First-principles data

N(CH3)2(ads) → CH3NCH2(ads) + H(ads) on Al-terminated γ-TiAl(110) was studied in rev-vdW-DF2, where its stretched C-H bond length in the TS geometry (bond breaking) equals 1.54 Å, its TS imaginary mode frequency with a frozen slab (absolute value) equals 1159 1/cm, its total net Bader charge of the adsorbed species in the TS geometry equals -1.57 e and its zero-point energy contribution to the forward activation barrier equals -0.20 eV.